{"formula": "Ba3SrMg4F16", "sg": "Cm", "xc": "r2SCAN", "remark": "signs depend on the cell's orientation", "lattice-mediated part of the Pockels coefficient r31 [pm/V]": -1.79, "lattice-mediated part of the Pockels coefficient r13 [pm/V]": 0.67, "lattice-mediated part of the Pockels coefficient r23 [pm/V]": 0.68, "lattice-mediated part of the Pockels coefficient r62 [pm/V]": 0.30, "lattice-mediated part of the Pockels coefficient r33 [pm/V]": -0.39, "lattice-mediated part of the Pockels coefficient r11 [pm/V]": 0.36}